| Compound | Space group | Method | Remark | Highest-frequency Γ mode without LO–TO splitting [1/cm] |
|---|---|---|---|---|
| Cs3Rb2AgSb2 | R-3m | GGA-PBEsol | without LO-TO splitting | 183 |